DFT results

| crystal | system | method | remark | Ti 2p BE shift referenced to the titanium-on-hafnium defect with charge 0 [eV] |
|---|---|---|---|---|
| m-HfO<sub>2</sub> | Sn<sub>Hf</sub>–Ti<sub>Hf</sub> complex, charge 0, atom: Ti with 7 O at 1.90 to 2.31 Å, part of the defect | HSE06 ΔSCF on r²SCAN geometries | such values missed their lab check, which had only other elements | -0.04 |